First-principles data

RuO2 [P42/mnm] was studied in LDA, where its DOS near E_F (about ±0.2 eV) equals 0.616 states/eV per atom. Within r2SCAN, SnSi3CGe3 [R3m, No. 160] is found to have a DOS near E_F (about ±0.4 eV) of 0.034 states/eV per atom.